tungsten sulfide WS₂, lattice W atom given an initial recoil energy, 2H polytype (6 S neighbours), 150-atom box at 0 K on the r2SCAN+rVV10 lattice, knock-on velocity parallel to [1 -0.71 -0.29 -0.73], 24° from head-on at a bonded neighbour, clearing the S atom 2.2 Å ahead by 1.0 Å, single 18.8 eV knock-on run by HSE06 on r²SCAN geometries (remark: not checked against measurements) => energy stored in the relaxed damage 10.27 eV
tungsten selenide WSe₂, lattice Se atom given an initial recoil energy, 2H polytype, coordinated by 3 W, 150-atom supercell, T = 0 K, r2SCAN+rVV10 lattice parameters, recoil direction about 3° from [0001̄] and 128° from the direction to a bonded neighbor, impact parameter 0.2 Å with the W atom 4.9 Å ahead, single trajectory at a recoil energy of 46.9 eV by HSE06 on r²SCAN geometries (remark: not checked against measurements; run without spin, though a magnetic state lies lower) => energy stored in the relaxed damage 8.94 eV
Sb2Te3, recoiling Sb atom, tetradymite structure, bonded to 6 Te, 140-atom cell at 0 K, at r2SCAN+rVV10's lattice, kicked about 3° off [10-10], 42° from pointing at a bonded neighbour, on a line that passes 2.1 Å from the Te atom 2.4 Å ahead, one trajectory after a recoil of 9.95 eV by r²SCAN (remark: not checked against measurements) => energy stored in the relaxed damage 1.12 eV